1. NaLi3S2 (space group Pn-3m): DFT (LDA) energy of formation -1.36 eV/atom
2. trigonal PdPtSn₂ (space group P3̄m1, No. 164): optB86b-vdW energy of formation -0.57 eV/atom
3. rhombohedral magnesium germanium nitride (MgGeN₂) (space group R3̄m, No. 166): SevenNet-0 (machine-learned potential) energy of formation -0.38 eV/atom
4. cubic Laves phase CaNi₂: DFT-PBEsol energy of formation -0.18 eV/atom